1. (2×1)-reconstructed silicon (100) surface with one bromine atom bonded to each dimer atom, recoil ejection of SiBr from the surface, COM kick to SiBr along the outward normal, 3 Si-Si bonds to slab, group's Si at depth 2.10 Å from topmost atom, A_cell = 1.18 nm², T = 0 K: r2SCAN (remark: Bader's method divides the host's own bonds unreliably) Bader charge of the kicked Si (before the kick) 0.59 e, mean Bader charge of the Si bonded to it (before the kick) 0.21 e
2. reaction [Hg(C3H4N2)(H2O)5]²⁺ + C3H4N2 ⇌ [Hg(C3H4N2)2(H2O)2]²⁺ + 3 H2O in aqueous solution, ligand, in any protonation state: imidazole: LC-ωPBE-D3(BJ)/SMD//B3LYP-D4 with no outer waters (remark: the same calculation in ωB97M-V/SMD missed its lab check; the method's mean absolute error on like measurements is 10.4 log units) log10 of the binding constant at 25 °C 14.4
3. anatase TiO2, Ti-site Fe (Fe(Ti)), net spin moment: 3 μB for charge +1, 4 μB for charge 0: HSE06 (remark: the same atoms are lower as another defect) mass-weighted displacement ΔQ between the charge states (+1/0) 1.46 amu^½ Å, largest displacement of an atom between the charge states (+1/0) 0.11 Å
4. clean mixed-dimer InP(001)-2×4, reaction GeH4(g) → GeH3* + H* (dissociative adsorption; GeH3 goes to the In atom and H to the P atom) at the two atoms of one dimer (bare In and bare P), in-plane supercell area of 2.77 nm²: r2SCAN+rVV10 (remark: charges from the smooth valence density) total Bader charge of the atoms that came from the gas (at the transition state) -0.18 e, total Bader charge of the atoms that came from the gas (with the products adsorbed) -0.64 e
5. pristine Cu(111), Ir atom (bonded to 5 C, and to 4 Cu of the surface) of intact adsorbed (1,3-cyclohexadiene)(methylcyclopentadienyl)iridium, adsorbate coverage of 0.67 per nm²: r2SCAN ΔSCF on r2SCAN+rVV10 geometries (remark: not checked against measurements; partly dissociated, with a bond stretched by over 18%; less sure for a transition metal in a compound) core-level Ir 4f7/2 binding-energy shift (relative to Ir bonded to 9 C in gaseous Ir(MeCp)(chd), after adding the adsorbate-free surface's work function) -1.17 eV, initial-state part of the Ir 4f7/2 shift (relative to Ir bonded to 9 C in gaseous Ir(MeCp)(chd), after adding the adsorbate-free surface's work function) 1.45 eV, final-state (screening) part of the Ir 4f7/2 shift (relative to Ir bonded to 9 C in gaseous Ir(MeCp)(chd), after adding the adsorbate-free surface's work function) -2.62 eV
6. (100) ScF3 at the fivefold site, ligand transfer F* + AlCl(CH3)2 → CH3* + AlFCl(CH3), which hands CH3 to a top Sc atom (originally bonded to 5 F; already with 1 CH3 in place of as many F), surface area of 1.62 nm² per cell: RPBE//r2SCAN+rVV10 (remark: not checked against measurements) adsorption energy before reaction (negative if bound) -0.89 eV
7. β-phase Si3N4(0001) with surface densities of 6.0 nm⁻² for fluorine and 6.0 nm⁻² for NH, ligand transfer F* + Hacac → acac* + HF, which hands acac to a top Si atom (originally bonded to 3 N and 1 F), surface area of 1.50 nm² per cell: HSE06-D3(BJ)//r2SCAN+rVV10 (remark: not checked against measurements) adsorption energy before reaction (negative if bound) -0.54 eV, reaction energy (from the separated reactants to the separated products) 0.48 eV, reaction energy (from the separated reactants to the adsorbed products, before desorption) 0.29 eV, desorption energy of the gaseous product 0.19 eV
8. a single Co adatom on bare IrO2(110), unreacted with the surface: RPBE (remark: the same calculation in r2SCAN+rVV10 missed its lab check; may include a change of the surface itself; the thin slab distorts) binding energy against the free atom (positive if bound) 3.11 eV
9. solid Ru(C7H9O2)3 (C7H9O2 has SMILES CC(=O)C1=C([O-])CCC1), molecular crystal, SG P21/c, 4 f.u./primitive cell, hypothetical packing modeled on the Al analog: rev-vdW-DF2 mean Ru-O bond length 2.011 Å, shortest intermolecular C-H contact 2.49 Å, shortest intermolecular O-H contact 2.25 Å, shortest intermolecular H-H contact 2.13 Å
10. pristine W(110), C atom (bonded to 2 H and C, and to 2 W of the surface) of intact adsorbed C2H4, adsorbate coverage of 0.88 per nm²: PBEsol ΔSCF on r2SCAN+rVV10 geometries (remark: not checked against measurements) core-level C 1s binding-energy shift (relative to C bonded to 2 H and C in gaseous C2H4, after adding the adsorbate-free surface's work function) -1.77 eV
11. the reaction Ir(CH2CHCHCH2)(Cp)* → Ir(Cp)* + CH2CHCHCH2* on Ir(211) precovered with 5.5 H per nm², 1.82 nm² cell: rev-vdW-DF2 (remark: this method missed its lab check on clean surfaces' barriers) activation barrier from the adsorbed reactant 0.17 eV, energy of the transition state relative to the gas-phase reactant -3.15 eV, energy of the transition state less that on the clean surface, both relative to the gas 1.15 eV
12. a-InGaZnO (In:Ga:Zn = 3:2:1), O atom (bonded to 2 In, 1 Ga and 1 Zn at 1.90 to 2.26 Å), no defects, quench #8: LAK on r2SCAN geometries (remark: such values missed their lab check; a learned potential made the glass) quadrupole coupling C_Q of ¹⁷O 1.55 MHz
13. amorphous ternary oxide containing indium and gallium in a mole ratio of 1 to 5, O atom (bonded to 1 In and 2 Ga; 3.64 Å from the defect) (the higher in coupling of 2 such) at interstitial H (charge -1; as a hydroxyl; nearest metals Ga at 2.2 Å, In at 2.6 Å, Ga at 2.8 Å, Ga at 2.8 Å and Ga at 3.1 Å): HSE06 on r2SCAN geometries (remark: such values missed their lab check; a learned potential made the glass; metals trap two of the electrons, and in HSE06 such forms are almost never as stable as charge +1; includes a lasting rearrangement of the glass) quadrupole coupling C_Q of ¹⁷O 6.69 MHz
14. HfZrO4 (space group Pc), H–vacancy defect pair (H(i)–Va(O)), 2Hf+2Zr-coordinated O site (mean 2.19 Å), net spin polarization 1 μB in the 0 charge state and 0 μB in the -1 charge state, 0 state taken in its metastable configuration: HSE06 (remark: one charge is never the lowest (negative U)) mass-weighted displacement ΔQ between the charge states (0/-1) 2.62 amu^½ Å, largest displacement of an atom between the charge states (0/-1) 0.74 Å
15. α-cristobalite SiO2(101) with 4.9 single silanols per nm², band of the Hf-O stretch of OH bonded to Hf (mixed with the bend of OH bonded to Hf; the 3rd highest in wavenumber of 3 such; 2 modes per cell) at the reacting site before the step Hf-O-H* + ZnEt2 → Hf-O-ZnEt* + C2H6 (earlier: HfCl4 binds at O-H and loses Cl as HCl, then H2O replaces the grafted group's Cl with OH, releasing HCl (three times)), 1.6 nm² cell: PBEsol (remark: not checked against measurements; rough, from few k-points) infrared intensity (per cell, summed over both in-plane directions) 420 km/mol
16. bare Ru(0001) surface, band of the C-H stretch of CH3 bonded to N (the lower in wavenumber of 2 such; 2 modes per cell) at the reacting site before the step NMe2* → MeN=CH2* + H* (earlier: NMe2 is adsorbed alone), in-plane cell area of 1.0 nm²: r2SCAN+rVV10 (remark: not checked against measurements) infrared intensity (per cell, field normal to the surface) 18 km/mol